DFT results

When Sn2Cs3I2Br5 [I4/mmm, No. 139] is calculated with r²SCAN+rVV10 shifted to the HSE06 gap, the long-wavelength refractive index is 2.27, the electronic part of the relative permittivity (ε_el) is 5.16, the n at 589 nm is 2.55, the zero-frequency electronic birefringence Δn(0) is 0.149, the 589 nm birefringence is 0.043 and the direct absorption onset at α = 1 μm⁻¹ is 1.33 eV. When In3TeCl7 [Cm, No. 8] is calculated with r²SCAN+rVV10 shifted to the HSE06 gap, the long-wavelength refractive index is 2.02, the electronic part of the relative permittivity (ε_el) is 4.09, the n at 589 nm is 2.11, the zero-frequency electronic birefringence Δn(0) is 0.013, the 589 nm birefringence is 0.020 and the Abbe value is 13. When PbB5O7F3 [Cmc21] is calculated with r²SCAN shifted to the HSE06 gap with spin–orbit coupling, the long-wavelength refractive index is 1.63, the electronic part of the relative permittivity (ε_el) is 2.66, the n at 589 nm is 1.65, the zero-frequency electronic birefringence Δn(0) is 0.087, the 589 nm birefringence is 0.091 and the Abbe value is 54. We ran r²SCAN+U+rVV10 shifted to the HSE06 gap on V3SIBr6 [Cm, No. 8] and found that its long-wavelength refractive index is 2.29, its electronic part of the relative permittivity (ε_el) is 5.25, its n at 589 nm is 2.66, its zero-frequency electronic birefringence Δn(0) is 0.303, its 589 nm birefringence is 0.674 and its direct absorption onset at α = 1 μm⁻¹ is 2.17 eV.